Computed values

We ran HSE on BaLa2ZnSe5 (space group I4/mcm) and found that its lattice constant a is 8.296 Å, its cell parameter along the c axis is 14.32 Å, its theoretical density is 5.898 g/cm³ and its avg. NN distance rNN is 2.736 Å.